AgMg₂InS₄(101) slab [I4̄2m, tetragonal], terminated by half a plane of Ag, with S beneath; DFT-r2SCAN; surface relaxation Δz of the outer Ag atoms (relative to the slab center, outward positive): -0.92 angstrom
Ba₃Mn₂PtO₉(101̄4) slab [R3̄m, rhombohedral], terminated by half a plane of Mn₂O₂, with 2 O beneath; r²SCAN+U; surface relaxation Δz of the outer Mn atoms (relative to the slab center, outward positive): 0.05 angstrom; surface relaxation Δz of the outer O atoms (relative to the slab center, outward positive): 0.43 angstrom
γ-Li₃PO₄(210) slab, Li-terminated, with O and Li beneath; DFT-r2SCAN; surface relaxation Δz of the outer Li atoms (relative to the slab center, outward positive): -0.15 angstrom
nickelpicromerite (K₂Ni(SO₄)₂·6H₂O), (001)-oriented surface, H-terminated, with half a plane of H, OH, 2 O, KH and SO₂H beneath; r²SCAN+U; surface relaxation Δz of the outer H atoms (relative to the slab center, outward positive): 0.01 angstrom
α-Ca₃N₂(111) slab, terminated by 3 Ca, with 3 Ca and 3 Ca beneath; DFT-r2SCAN; surface relaxation Δz of the outer Ca atoms (relative to the slab center, outward positive): -0.06 angstrom
Ba₃GaO(100) slab [Pnma, orthorhombic], Ba-terminated, with BaGaO beneath; r²SCAN+rVV10; surface relaxation Δz of the outer Ba atoms (relative to the slab center, outward positive): -0.41 angstrom
BiScSe₃(102̄) slab [P2₁/m, monoclinic], Se-terminated, with BiSe, Sc and Se beneath; r²SCAN+rVV10; surface relaxation Δz of the outer Se atoms (relative to the slab center, outward positive): 0.27 angstrom
C1b MnNiSb(100) slab, terminated by half a plane of Ni, with MnSb beneath; DFT-r2SCAN; surface relaxation Δz of the outer Ni atoms (relative to the slab center, outward positive): -0.27 angstrom
C15 YFe2 [Fd-3m], (110) surface, ending in half a plane of Fe over YFe; DFT-r2SCAN; surface relaxation Δz of the outer Fe atoms (relative to the slab center, outward positive): -0.25 angstrom
ZnMo₂O₇(101) slab [P2₁, monoclinic], O-terminated, with O and Mo beneath; DFT-r2SCAN; surface relaxation Δz of the outer O atoms (relative to the slab center, outward positive): -0.13 angstrom
B31 MnP(100) slab, terminated by half a plane of Mn, with P beneath; DFT-r2SCAN; surface relaxation Δz of the outer Mn atoms (relative to the slab center, outward positive): 0.04 angstrom
EuIn₂P₂(101̄1) slab [P6₃/mmc, hexagonal], terminated by half a plane of EuIn₂, with In beneath; r²SCAN+rVV10; surface relaxation Δz of the outer In atoms (relative to the slab center, outward positive): -0.63 angstrom; surface relaxation Δz of the outer Eu atoms (relative to the slab center, outward positive): -0.18 angstrom